First-principles data

With HSE, we obtain for threefold-coordinated Si atom bonded to two Si and one O, close to the Al2O3/Si(001) interface (0.6 Å into the Si from interface 1, the upper (001) face of Si against Al2O3, total charge 0, reaction: Si• + HF → Si-F + H) (remark: one path at one site in one model; the released atom ends up bonded, not free; not checked against measurements) an initial-state energy on the reaction path, measured from the bare neutral dangling bond and isolated HF of -0.43 eV, an EFS − E(DB⁰) − E(HF, gas) of -0.61 eV and a reaction energy from isolated reactants to isolated products of 0.18 eV.
With r²SCAN, we obtain for a near-interface Ga dangling bond with three N back-bonds at Al2O3/Al0.25Ga0.75N(0001) (0.9 Å into the Al0.25Ga0.75N from interface 1, the Ga face, (0001), of Al0.25Ga0.75N against Al2O3, total charge 0, reaction: Ga• + HF → Ga-F + H) (remark: one path at one site in one model; the released atom ends up bonded, not free; the reactants have a lower arrangement; not checked against measurements) an initial-state energy on the reaction path, measured from the bare neutral dangling bond and isolated HF of 0.26 eV.
Calculations on a Si dangling bond back-bonded to three N atoms near the interface of Si3N4 on the polar faces of Al0.25Ga0.75N (1.0 Å into the amorphous Si3N4 from interface 2, the N face, (000-1), of Al0.25Ga0.75N against Si3N4, total charge 0, reaction: Si• + HF → Si-F + H) with r²SCAN (remark: one path at one site in one model; the released atom ends up bonded, not free; the start was held apart, and is no minimum; not checked against measurements) yield an initial-state energy on the reaction path, measured from the bare neutral dangling bond and isolated HF of -0.55 eV.
Calculations on a Ga dangling bond back-bonded to three N atoms near the interface of SiO2 on the polar faces of Al0.25Ga0.75N (0.6 Å into the Al0.25Ga0.75N from interface 1, the metal face, (0001), of Al0.25Ga0.75N against SiO2, total charge 0, reaction: Ga• + HF → Ga-F + H) with LC-ωPBE (remark: one path at one site in one model; the released atom ends up bonded, not free; an end point may not be fully relaxed; the start is hardly a minimum; not checked against measurements) yield an initial-state energy on the reaction path, measured from the bare neutral dangling bond and isolated HF of -0.46 eV.
With LC-ωPBE, we obtain for a Ge dangling bond (backed by two O and one Ge) near the interface of GeO2 on Ge(001) (model 2) (1.1 Å into the amorphous GeO2 from interface 1, total charge 0, reaction: Ge• + HF → Ge-F + H) (remark: one path at one site in one model; an end point may not be fully relaxed; the path dips below its start; not checked against measurements) an initial-state energy on the reaction path, measured from the bare neutral dangling bond and isolated HF of -0.06 eV.
With r²SCAN, we obtain for a Si dangling bond (backed by three Si, a centre of the Pb family) near the interface of Si2N2O on Si(001) (0.8 Å into the Si from interface 1, total charge 0, reaction: Si• + HF → Si-F + H) (remark: one path at one site in one model; the released atom ends up bonded, not free; an end point may not be fully relaxed; the path dips below its start; not checked against measurements) an initial-state energy on the reaction path, measured from the bare neutral dangling bond and isolated HF of 0.22 eV.
With r²SCAN+rVV10, we obtain for a C dangling bond (backed by three Si) near the interface of SiO2 on the polar faces of 4H-SiC (0.8 Å into the 4H-SiC from interface 2, the C face, (000-1), of 4H-SiC against SiO2, total charge 0, reaction: C• + HF → C-F + H) (remark: one path at one site in one model; not checked against measurements) an initial-state energy on the reaction path, measured from the bare neutral dangling bond and isolated HF of -0.45 eV, a saddle-point energy relative to the neutral dangling bond and HF at infinite separation of 2.67 eV, an EFS − E(DB⁰) − E(HF, gas) of 2.07 eV and a reaction energy from isolated reactants to isolated products of 2.22 eV.
With HISS, we obtain for a Si dangling bond (backed by three Si, a centre of the Pb family) near the interface of SiO2 on Si(110) (0.7 Å into the Si from interface 2, total charge 0, reaction: Si• + HF → Si-F + H) (remark: one path at one site in one model; the released atom ends up bonded, not free; an end point may not be fully relaxed; the path dips below its start; not checked against measurements) an initial-state energy on the reaction path, measured from the bare neutral dangling bond and isolated HF of 0.43 eV.
Calculations on a Si dangling bond (backed by two Si and one Ge, a centre of the Pb family) near the interface of Si0.75Ge0.25(001)/SiO2 interface with Si0.75Ge0.25 pseudomorphically strained to Si (0.9 Å into the Si0.75Ge0.25 from interface 1, total charge 0, reaction: Si• + HF → Si-F + H) with r²SCAN (remark: one path at one site in one model; the released atom ends up bonded, not free; not checked against measurements) yield an initial-state energy on the reaction path, measured from the bare neutral dangling bond and isolated HF of -0.36 eV, a saddle-point energy relative to the neutral dangling bond and HF at infinite separation of 1.08 eV and a reaction energy from isolated reactants to isolated products of 0.25 eV.